[DFT (r2SCAN)] a-InGaZnO4 at a low density of 5.53 g/cm³, Ga atom (bonded to 4 O; 3.53 Å from the defect) at an O vacancy holding one H (charge -1; as H on metal; the missing O was bonded to 1 In and 2 Ga; nearest metals Ga at 1.6 Å, In at 2.3 Å, Ga at 2.6 Å, Zn at 3.5 Å and Ga at 3.5 Å) (remark: such values missed their lab check; a learned potential made the glass; metals trap two of the electrons, and in HSE06 such forms are almost never as stable as charge +1; includes a lasting rearrangement of the glass): ⁷¹Ga C_Q = 11.9 MHz, η (EFG) = 0.69